hybrid DFT (HSE06) gives Au on Si's site in 3C-SiC (F-43m) (3C polytype, charge +2, spin 1/2, about C3v symmetry, nucleus: C with 3 Si at 1.88 Å and 1 Au at 2.10 Å, with the most spin) an isotropic HFCC for ¹³C of 38.2 MHz, a ¹³C anisotropic hyperfine parameter b (A∥ = a + 2b) of 36.3 MHz, a Voronoi spin population of the atom of 0.370 electrons, a local s-channel spin population (PAW-sphere projection) of 0.012 electrons and a local p-channel spin population (PAW-sphere projection) of 0.202 electrons.

r2SCAN on HSE06 geometries gives lithium on a lattice site (Li_C) in cubic diamond (C) (charge 0, spin 3/2, about C3v symmetry, nucleus: C with 4 C at 1.48 to 1.55 Å, 1.48 Å from the atom with the most spin, mean of 3 alike) (remark: in a test radical the isotropic part was over 25% off the all-electron value) an isotropic HFCC for ¹³C of -5.45 MHz and a ¹³C anisotropic hyperfine parameter b (A∥ = a + 2b) of 1.02 MHz.